one-shot HSE06 on r2SCAN+rVV10 orbitals and geometries gives a slab model of the orthorhombic Pca21 HfO₂ (111) surface (free-standing, 3 cation layers) (polar c axis, OH⁻ groups added to the positive face and H⁺ ions to the negative face, 1 of each per 45 Å² surface cell) (remark: not checked against measurements; sensitive to the arrangement of H) an ionisation potential shift relative to the clean slab (measured from the bulk valence band maximum, averaged over the two faces) of -0.58 eV.

one-shot HSE06 on r2SCAN+rVV10 orbitals and geometries gives a free-standing ZrO₂ slab (parent phase: monoclinic P21/c, orientation: (011), cation layers: 8) (1 HF adsorbed on each surface per 38 Å² cell) (remark: not checked against measurements; sensitive to the arrangement of H) an ionisation potential shift relative to the clean slab (measured from the bulk valence band maximum, averaged over the two faces) of 1.29 eV.

one-shot HSE06 on r2SCAN+rVV10 orbitals and geometries predicts that a free-standing Hf₀.₅Zr₀.₅O₂ slab (parent phase: monoclinic P21/c, orientation: (100), cation layers: 6) (alternating planes of hafnium and zirconium, uptake of 3 H₂O per 27 Å² cell on each face) (remark: not checked against measurements; some molecules are loosely bound and turn easily; sensitive to the arrangement of H) has an ionisation potential shift relative to the clean slab (measured from the bulk valence band maximum, averaged over the two faces) of -1.31 eV.